Simulation summary

the ligand-exchange pathway from InF3 + BH3 to InHF2 + BH2F in the gas phase was studied in ωB97M-V//ωB97X-D3(BJ) (remark: not checked against measurements), where its reaction enthalpy ΔHr (298 K) equals -136.0 kJ mol⁻¹, its reaction Gibbs energy ΔrG at 100 °C and 1 bar equals -142.5 kJ mol⁻¹, its reaction Gibbs energy ΔrG at 200 °C and 1 bar equals -144.4 kJ mol⁻¹, its reaction Gibbs energy ΔrG at 300 °C and 1 bar equals -146.2 kJ mol⁻¹ and its reaction Gibbs energy ΔrG at 400 °C and 1 bar equals -148.1 kJ mol⁻¹.